Calculated properties

Calculations on a free-standing (111) slab of polar orthorhombic (Pca21) ZrO2 with 5 cation layers (polar axis along c, 4 HF adsorbed on each surface per 46 Å² cell) with PBEsol on r2SCAN+rVV10 geometries (remark: not checked against measurements; includes the effect of the field from its faces' net charge) yield a slab energy in excess of the bulk crystal and free HF at 0 K, divided by the total area of both surfaces of -0.825 J m⁻², a total energy referenced to the bulk monoclinic (P21/c) crystal and isolated HF molecules at T = 0 K of -183.3 meV per cation and a ΔE per adsorbed HF with respect to the clean film (negative when adsorption is favored) of -1.511 eV.
With r2SCAN+rVV10, we obtain for a free-standing (001) slab of polar orthorhombic (Pca21) HfO2 with 6 cation layers (polar direction [001], HCl taken up on top and bottom (1 each per 26 Å² cell), faces identified by the polarization of the freshly cut slab) (remark: not checked against measurements; the film left that phase as it relaxed, and what it became depends on the search) a slab energy in excess of the bulk crystal and free HCl at 0 K, divided by the total area of both surfaces of 0.533 J m⁻² and a total energy referenced to the bulk monoclinic (P21/c) crystal and isolated HCl molecules at T = 0 K of 190.2 meV per cation.